DFT results

## Si3Ge (P-4m2) with Te on 0.521% of the Si sites (1.9×10²⁰ cm⁻³), ordered alloy, periodic array of neutral dopants, site beside 2 Si and 2 Ge, at the undoped r2SCAN lattice, site symmetry mm2, no spin-orbit coupling
r²SCAN results
remark: not checked against measurements
theoretical undoped band-gap energy E$_{g0}$: 0.553 eV